{"formula": "reaction MoH2(EtCp)* → MoH(EtCp)* + H* on Mo(110)", "xc": "optB88-vdW//rev-vdW-DF2", "remark": "the same calculation in rev-vdW-DF2 missed its lab check", "activation barrier from the adsorbed reactant [eV]": 0.27}